First-principles data

NbTi2Zr [Fm-3m, No. 225]; GGA-PBE; magnetic moment per atom: 0.00 μB/atom
FeHf6Te2 [P-62m, No. 189]; r²SCAN (remark: the magnetic order is undecided); magnetic moment per atom: 0.07 μB/atom
ReTa4Si3 [I4/mcm, No. 140]; r²SCAN; magnetic moment per atom: 0.00 μB/atom
OsWSi [F-43m, No. 216]; rev-vdW-DF2; magnetic moment per atom: 0.00 μB/atom